Calculated properties

r2SCAN+rVV10 predicts that the reaction Si-N + HBr → Si-Br + H-N of one molecule with one Si-N bond in a-SiCN:H with 39 at.% H (modeled as Si36N22C28H54) (at one 1.77 Å bond picked as typical, with the attacked Si bonded to 3 N and 1 C, and the leaving N to 3 Si at angles of 118° and 122° to the bond, with the molecule beside it, before it reacts) (remark: the glass is a bond-switching model; the molecule is no longer intact at the start) has a net Bader charge of the silicon atom under attack of 2.99 e, a Bader effective charge of the departing N atom of -2.04 e, a net Bader charge on the reacting molecule's Br of -0.76 e and a net Bader charge on the transferring H of 0.46 e. r2SCAN+rVV10 gives the reaction Si-O + H2S → Si-SH + H-O of one molecule with one Si-O bond in organosilicate glass (SiCOH) with two methyl groups to three Si (modelled as Si27C18O45H54) (at one 1.63 Å bond picked as typical, with the attacked Si bonded to 3 O and 1 C, and the leaving O to 2 Si at an angle of 148° to the bond, with the molecule beside it, before it reacts) (remark: the glass is a bond-switching model) a net Bader charge of the silicon atom under attack of 3.16 e, a Bader effective charge of the departing O atom of -1.64 e, a net Bader charge on the reacting molecule's S of 0.09 e and a net Bader charge on the transferring H of -0.03 e. r2SCAN+rVV10 predicts that the reaction Si-CH3 + HCl → Si-Cl + CH4 of one molecule with one Si-CH3 bond in Si22C22O33H66 supercell representing low-k OSG (SiCOH) with one terminal methyl per Si (one bond picked for low TS energy, initial length 1.84 Å, attacked Si coordination: 3 O + 1 C, leaving C coordination: 3 H + 1 Si (111°, 111°, 112° to the bond), values for the product) (remark: the glass is a bond-switching model) has a net Bader charge of the silicon atom under attack of 3.18 e and a net Bader charge on the reacting molecule's Cl of -0.77 e. r2SCAN+rVV10 predicts that the reaction Si-O + H2 → Si-H + H-O of one molecule with one Si-O bond in organosilicate glass (SiCOH) with one methyl group to three Si (modelled as Si30C10O55H30) (at one 1.63 Å bond picked for a low transition state, with the attacked Si bonded to 4 O, and the leaving O to 2 Si at an angle of 126° to the bond, in the product) (remark: the glass is a bond-switching model) has a net Bader charge of the silicon atom under attack of 3.12 e, a Bader effective charge of the departing O atom of -1.46 e, a net atomic charge of the molecule's attacking H from Bader analysis of -0.66 e and a net Bader charge on the transferring H of 0.64 e. r2SCAN+rVV10 gives the reaction Si-H + HF → Si-F + H2 of one molecule with one Si-H bond in hydrogenated amorphous silicon carbide (SiC:H) with 42% H (modelled as Si40C44H60) (at one 1.51 Å bond picked as typical, with the attacked Si bonded to 1 H and 3 C, and the leaving H to 1 Si, at the transition state) (remark: the glass is a bond-switching model) a net Bader charge of the silicon atom under attack of 2.77 e, a Bader effective charge of the departing H atom of -0.48 e, a net Bader charge on the reacting molecule's F of -0.76 e and a net Bader charge on the transferring H of 0.43 e. r2SCAN+rVV10 predicts that the reaction Si-O + HF → Si-F + H-O of one molecule with one Si-O bond in borosilicate glass (BSG) with 4 B atoms per 15 Si atoms (Si30B8O72 cell) (single site picked for low TS energy, d(Si–O) = 1.62 Å, attacked Si coordination 4 O, leaving O coordination 2 Si, ∠Si–O–Si = 130°, results at the TS) (remark: the glass is a bond-switching model; the attacked bond doesn't fully break) has a net Bader charge of the silicon atom under attack of 3.26 e, a Bader effective charge of the departing O atom of -1.58 e, a net Bader charge on the reacting molecule's F of -0.81 e and a net Bader charge on the transferring H of 0.69 e. r2SCAN+rVV10 gives the reaction Si-OH + HF → Si-F + H2O of one molecule with one Si-OH bond in a-SiO2 with OH:Si = 1:6 (Si36O75H6 cell) (at one 1.61 Å bond picked as typical, with the attacked Si bonded to 4 O, and the leaving O to 1 H and 1 Si at an angle of 127° to the bond, in the product) (remark: the glass is a bond-switching model) a net Bader charge of the silicon atom under attack of 3.27 e and a net Bader charge on the reacting molecule's F of -0.85 e. r2SCAN+rVV10 gives the reaction Si-O + HBr → Si-Br + H-O of one molecule with one Si-O bond in organosilicate glass (SiCOH) with CH2 as a quarter of its bridges (modelled as Si32C16O48H32) (at one 1.63 Å bond picked for a low transition state, with the attacked Si bonded to 3 O and 1 C, and the leaving O to 2 Si at an angle of 130° to the bond, at the transition state) (remark: the glass is a bond-switching model; the attacked bond doesn't fully break) a net Bader charge of the silicon atom under attack of 3.04 e, a Bader effective charge of the departing O atom of -1.54 e, a net Bader charge on the reacting molecule's Br of -0.66 e and a net Bader charge on the transferring H of 0.64 e. r2SCAN+rVV10 gives the reaction Si-O + HCl → Si-Cl + H-O of one molecule with one Si-O bond in amorphous SiO2 (at one 1.63 Å bond picked for a low transition state, with the attacked Si bonded to 4 O, and the leaving O to 2 Si at an angle of 122° to the bond, in the product) (remark: a learned potential made the glass) a net Bader charge of the silicon atom under attack of 3.19 e, a Bader effective charge of the departing O atom of -1.46 e, a net Bader charge on the reacting molecule's Cl of -0.75 e and a net Bader charge on the transferring H of 0.66 e. r2SCAN+rVV10 predicts that the reaction Si-Si + NH3 → Si-NH2 + H-Si of one molecule with one Si-Si bond in SiOₓ glass (x = 1.5, simulated as Si44O66) (at one 2.36 Å bond picked for a low product, with the attacked Si bonded to 2 O and 2 Si, and the leaving Si to 2 O and 2 Si at angles of 97°, 115° and 117° to the bond, before the molecule comes) (remark: the glass is a bond-switching model) has a net Bader charge of the silicon atom under attack of 1.66 e and a Bader effective charge of the departing Si atom of 1.43 e. r2SCAN+rVV10 predicts that the reaction Si-N + H2O → Si-OH + H-N of one molecule with one Si-N bond in amorphous SiBCN with 8% H (modelled as Si28B24N54C8H10) (at one 1.72 Å bond picked as typical, with the attacked Si bonded to 3 N and 1 C, and the leaving N to 1 B and 2 Si at angles of 108° and 117° to the bond, before the molecule comes) (remark: the glass is a bond-switching model) has a net Bader charge of the silicon atom under attack of 3.02 e and a Bader effective charge of the departing N atom of -2.30 e. r2SCAN+rVV10 gives the reaction Si-H + H2O → Si-OH + H2 of one molecule with one Si-H bond in amorphous SiN:H containing 20 at.% hydrogen (modeled as Si44N62H26) (at one 1.48 Å bond picked as typical, with the attacked Si bonded to H at 1.48, N at 1.74, N at 1.75 and N at 1.78 Å, and the leaving H to 1 Si, with the molecule beside it, before it reacts) (remark: the glass is a bond-switching model) a net Bader charge of the silicon atom under attack of 2.97 e, a Bader effective charge of the departing H atom of -0.67 e, a net Bader charge on the reacting molecule's O of -1.27 e and a net Bader charge on the transferring H of 0.64 e. r2SCAN+rVV10 gives the reaction Si-O + HF → Si-F + H-O of one molecule with one Si-O bond in amorphous phase of Al2SiO5 (at one 1.57 Å bond picked for a low transition state, with the attacked Si bonded to 4 O, and the leaving O to 1 Si and 1 Al at an angle of 121° to the bond, with the molecule beside it, before it reacts) (remark: a learned potential made the glass; other bonds change too) a net Bader charge of the silicon atom under attack of 3.25 e, a Bader effective charge of the departing O atom of -1.59 e, a net Bader charge on the reacting molecule's F of -0.81 e and a net Bader charge on the transferring H of 0.73 e. r2SCAN+rVV10 predicts that the reaction Si-O + H2 → Si-H + H-O of one molecule with one Si-O bond in amorphous phase of HfSiO4 (one 1.61 Å bond taken as typical, in a 136° Si–O–Si linkage with 4 O on the attacked Si and 2 Si on the leaving-group O, on reaching the transition state) (remark: a learned potential made the glass; the highest of 2 saddles; the attacked bond doesn't fully break; a higher saddle may lie on the way) has a net Bader charge of the silicon atom under attack of 3.16 e, a Bader effective charge of the departing O atom of -1.53 e, a net atomic charge of the molecule's attacking H from Bader analysis of -0.61 e and a net Bader charge on the transferring H of 0.58 e. r2SCAN+rVV10 gives the reaction Si-C + HF → Si-F + H-C of one molecule with one Si-C bond in amorphous silicon oxycarbide with 9% C and no H (modelled as Si42C10O64) (at one 1.97 Å bond picked for a low transition state, with the attacked Si bonded to 2 O and 2 C, and the leaving C to 4 Si at angles of 84°, 104° and 129° to the bond, with the molecule beside it, before it reacts) (remark: the glass is a bond-switching model) a net Bader charge of the silicon atom under attack of 3.02 e, a Bader effective charge of the departing C atom of -2.68 e, a net Bader charge on the reacting molecule's F of -0.80 e and a net Bader charge on the transferring H of 0.76 e. r2SCAN+rVV10 gives the reaction Si-O + HF → Si-F + H-O of one molecule with one Si-O bond in amorphous Si2N2O (at one 1.61 Å bond picked as typical, with the attacked Si bonded to 3 O and 1 N, and the leaving O to 2 Si at an angle of 122° to the bond, at the transition state) (remark: a learned potential made the glass; other bonds change too; the highest of 2 saddles; the attacked bond doesn't fully break) a net Bader charge of the silicon atom under attack of 3.20 e, a Bader effective charge of the departing O atom of -1.57 e, a net Bader charge on the reacting molecule's F of -0.82 e and a net Bader charge on the transferring H of 0.66 e. r2SCAN+rVV10 predicts that the reaction Si-H + H2O → Si-OH + H2 of one molecule with one Si-H bond in a-SiCN:H with 21 at.% H (modeled as Si46N32C26H28) (at one 1.49 Å bond picked for a low transition state, with the attacked Si bonded to 1 H, 1 N and 2 C, and the leaving H to 1 Si, with the molecule beside it, before it reacts) (remark: the glass is a bond-switching model) has a net Bader charge of the silicon atom under attack of 2.63 e, a Bader effective charge of the departing H atom of -0.67 e, a net Bader charge on the reacting molecule's O of -1.26 e and a net Bader charge on the transferring H of 0.59 e. r2SCAN+rVV10 gives the reaction Si-Si + H2O → Si-OH + H-Si of one molecule with one Si-Si bond in silicon-rich amorphous SiN:H network in which H makes up 13% of the atoms (Si52N56H16 cell) (at one 2.58 Å bond picked as typical, with the attacked Si bonded to 3 N and 1 Si, and the leaving Si to 3 N and 1 Si at angles of 100°, 117° and 123° to the bond, at the transition state) (remark: the glass is a bond-switching model; other bonds change too; the highest of 2 saddles) a net Bader charge of the silicon atom under attack of 2.71 e, a Bader effective charge of the departing Si atom of 2.47 e, a net Bader charge on the reacting molecule's O of -1.35 e and a net Bader charge on the transferring H of -0.07 e. r2SCAN+rVV10 gives the reaction Si-O + H2O → Si-OH + H-O of one molecule with one Si-O bond in amorphous CaMgSi2O6 (at one 1.68 Å bond picked as typical, with the attacked Si bonded to 4 O, and the leaving O to 2 Si and 1 Ca at angles of 89° and 124° to the bond, in the product) (remark: a learned potential made the glass; other bonds change too) a net Bader charge of the silicon atom under attack of 3.20 e, a Bader effective charge of the departing O atom of -1.49 e, a net Bader charge on the reacting molecule's O of -1.46 e and a net Bader charge on the transferring H of 0.64 e. r2SCAN+rVV10 gives the reaction Si-O + NH3 → Si-NH2 + H-O of one molecule with one Si-O bond in BPSG (Si28B6P4O75 model, Si:B:P = 14:3:2) (at one 1.65 Å bond picked for a low product, with the attacked Si bonded to 4 O, and the leaving O to 1 P and 1 Si at an angle of 137° to the bond, at the transition state) (remark: the glass is a bond-switching model) a net Bader charge of the silicon atom under attack of 3.24 e, a Bader effective charge of the departing O atom of -1.52 e, a net Bader charge on the reacting molecule's N of -1.53 e and a net Bader charge on the transferring H of 0.55 e. r2SCAN+rVV10 gives the reaction Si-N + HCl → Si-Cl + H-N of one molecule with one Si-N bond in amorphous SiOCN with 11% H (modelled as Si40O40N18C10H14) (at one 1.74 Å bond picked as typical, with the attacked Si bonded to 3 O and 1 N, and the leaving N to 1 H and 2 Si at angles of 107° and 139° to the bond, with the molecule beside it, before it reacts) (remark: the glass is a bond-switching model) a net Bader charge of the silicon atom under attack of 3.22 e, a Bader effective charge of the departing N atom of -1.96 e, a net Bader charge on the reacting molecule's Cl of -0.39 e and a net Bader charge on the transferring H of 0.38 e. r2SCAN+rVV10 predicts that the reaction Si-N + H2O → Si-OH + H-N of one molecule with one Si-N bond in amorphous Hf2Si2O5N2 (at one 1.78 Å bond picked for a low transition state and for a low product, with the attacked Si bonded to 3 O and 1 N, and the leaving N to 3 Si at angles of 116° and 120° to the bond, before the molecule comes) (remark: a learned potential made the glass) has a net Bader charge of the silicon atom under attack of 3.21 e and a Bader effective charge of the departing N atom of -2.30 e. r2SCAN+rVV10 predicts that the reaction Si-O + H2O → Si-OH + H-O of one molecule with one Si-O bond in SiOₓ glass (x = 1.75, simulated as Si40O70) (at one 1.64 Å bond picked for a low transition state and for a low product, with the attacked Si bonded to 3 O and 1 Si, and the leaving O to 2 Si at an angle of 139° to the bond, with the molecule beside it, before it reacts) (remark: the glass is a bond-switching model) has a net Bader charge of the silicon atom under attack of 2.70 e, a Bader effective charge of the departing O atom of -1.63 e, a net Bader charge on the reacting molecule's O of -1.24 e and a net Bader charge on the transferring H of 0.62 e. r2SCAN+rVV10 gives the reaction Si-O + H2O → Si-OH + H-O of one molecule with one Si-O bond in amorphous phase of MgSiO3 (at one 1.71 Å bond picked for a low product, with the attacked Si bonded to 4 O, and the leaving O to 2 Si and 1 Mg at angles of 112° and 112° to the bond, in the product) (remark: a learned potential made the glass; other bonds change too) a net Bader charge of the silicon atom under attack of 3.22 e, a Bader effective charge of the departing O atom of -1.48 e, a net Bader charge on the reacting molecule's O of -1.55 e and a net Bader charge on the transferring H of 0.64 e. r2SCAN+rVV10 gives the reaction Si-O + HF → Si-F + H-O of one molecule with one Si-O bond in amorphous phase of Zn2SiO4 (at one 1.65 Å bond picked as typical, with the attacked Si bonded to 4 O, and the leaving O to 1 Si and 2 Zn at angles of 117° and 134° to the bond, with the molecule beside it, before it reacts) (remark: a learned potential made the glass) a net Bader charge of the silicon atom under attack of 3.22 e, a Bader effective charge of the departing O atom of -1.47 e, a net Bader charge on the reacting molecule's F of -0.79 e and a net Bader charge on the transferring H of 0.71 e.